First-principles data

Crystal  Space group  Functional  Lowest optical phonon at the zone centre (negative if imaginary) [cm⁻¹]
OsCs2Cl6  Fm-3m, no. 225  MACE-MPA-0 (machine-learned potential)  40.53